tetragonal lithium zinc tin sulfide (Li2ZnSnS4) (space group #121), +1.5% uniaxial strain along [100] by PET-OMAD-S (machine-learned potential) => E(ε) − E(0) 0.474 meV per atom, σ (uniaxial, tension positive) 0.501 GPa
hexagonal Ni2AsBi (space group #187), -1.5% biaxial strain in the (0001) plane by PET-MAD-S 1.6 (machine-learned potential) => E(ε) − E(0) 2.915 meV per atom, average in-plane stress (σxx + σyy)/2 (tensile > 0) -1.691 GPa
tetragonal scandium aluminum nitride (ScAlN2) (space group #123), +1% biaxial strain in the (001) plane by PET-MAD-S 1.6 (machine-learned potential) => E(ε) − E(0) 2.750 meV per atom, average in-plane stress (σxx + σyy)/2 (tensile > 0) 4.305 GPa
LiBGeO4 (space group I-4), -1.2% biaxial strain in the (001) plane by SevenNet-0 (machine-learned potential) => E(ε) − E(0) 1.141 meV per atom, average in-plane stress (σxx + σyy)/2 (tensile > 0) -1.474 GPa
Y2BiO2 (space group I4/mmm), -0.75% biaxial strain in the (001) plane by GGA-PBE => E(ε) − E(0) 1.424 meV per atom, average in-plane stress (σxx + σyy)/2 (tensile > 0) -1.389 GPa
tetragonal SrPbZrTiO6 (space group #99), -3% uniaxial strain along [001] by GGA-PBEsol => E(ε) − E(0) 5.425 meV per atom, σ (uniaxial, tension positive) -4.658 GPa
Lu4IrAuAg2 (space group R-3m), -3.6% uniaxial strain along [0001] by MACE-MPA-0 (machine-learned potential) => E(ε) − E(0) 10.36 meV per atom, σ (uniaxial, tension positive) -4.466 GPa
Si2GeSn (space group P3m1), +1.5% uniaxial strain along [0001] by MACE-MPA-0 (machine-learned potential) => E(ε) − E(0) 1.894 meV per atom, σ (uniaxial, tension positive) 1.630 GPa